First-principles data

RbNaZnS2 in C2/c, monoclinic by PET-OMAD-S (machine-learned potential) -> formation energy per atom -1.0 eV per atom
LaPdGeN in P4/nmm, tetragonal, (1 0 0)-oriented surface, 3.9-Å-thick slab by vdW-DF-cx (remark: doubtful) -> workfunction 2.6 eV
Nb2GaC MAX phase, Si-on-Ga substitution (Si_{Ga}), 1-in-8 replacement by DFT-HSE06 -> substitutional energy 0.1 eV
ordered In0.6Al0.4P0.8As0.2 in Imm2, orthorhombic by DFT-PBEsol -> formation energy per atom -0.3 eV per atom
MnCoCdSi in P4mm, tetragonal, (1 1 0)-oriented surface, 7.8-Å-thick slab by r²SCAN+rVV10 -> electronic density of states near the Fermi level (within about 0.2 eV) 0.622 states/eV per atom, spin polarization around the Fermi energy -34.98 %, max. atomic spin moment m_s 3.564 μ_B
ZrNi2Al5 in I4/mmm, tetragonal, Hf-on-Zr substitution (Hf_{Zr}), 1-in-5 replacement by MS0 (remark: doubtful: it includes the strain energy of another functional's geometry) -> substitutional energy 0.4 eV
AgCuAl2Te4 in I-42m, tetragonal, (1 0 0)-oriented surface, 15.2-Å-thick slab by DFT-HSE06 -> E_surf 0.7 J m⁻²
Al5P2AsSb2 in R3m, (11-20) surface, 4.1 Å film by DFT-PBEsol -> E_surf 0.6 J m⁻²
BaHg2Ga3 in P6/mmm by PET-MAD-S 1.6 (machine-learned potential) -> average volume per atom 25 Å³/atom
ordered BaSn0.5Ge0.5 in Amm2, orthorhombic by MACE-MPA-0 (machine-learned potential) (remark: without LO-TO splitting) -> highest optical phonon frequency at Γ 143 cm^-1
Mn2CrCGe in I4/mcm, (100) surface, 5.2 Å film by DFT-r2SCAN -> electronic density of states near the Fermi level (within about 0.2 eV) 0.543 states/eV per atom, spin polarization around the Fermi energy 7.50 %, max. atomic spin moment m_s 3.152 μ_B
H2P2ZrO6, F-on-O substitution (F_{O}) in a sheet, 1-in-18 replacement by SevenNet-0+D3(BJ) (machine-learned potential) -> substitutional energy 0.2 eV
Zr2Nb2CN3 in R3m, (11-20) surface, 6.4 Å film by SevenNet-0 (machine-learned potential) -> E_surf 1.9 J m⁻²
two-layer pseudowollastonite (CaSiO3) in C2/c, Se substituting for Si (site 1 of 2), 1 in 6 by DFT-PBEsol (remark: doubtful: two programs disagree under PBEsol) -> substitutional energy 7.8 eV
VCo4Ga3 in I4/mmm, tetragonal, (1 0 0)-oriented surface, 8.0-Å-thick slab by DFT-PBEsol -> mean nearest-neighbor separation 2.369 angstrom, vertical distance between the film's topmost and bottommost nuclei 6.561 angstrom, closest atom–atom distance 2.275 angstrom
Mg5SSe4 in Immm, P substituting for S, 1 in 7 by DFT-HSE06 -> a 3.844 angstrom, b lattice parameter 5.421 angstrom, lattice parameter c 19.08 angstrom, average bond length at the dopant site (6 nearest neighbors) 2.690 angstrom, change in average atomic volume 0.278 %